At the DFT (r2SCAN) level, Ti substituting for Al at the Σ3 (112)[1-10] symmetric tilt grain boundary in L12 Al3Sc (substituting for Al 0.6 Å from the boundary plane, one solute atom per 1.64 nm²) (remark: not checked against measurements) shows a segregation energy from a substitutional site in bulk Al3Sc (negative if bound) of -0.25 eV.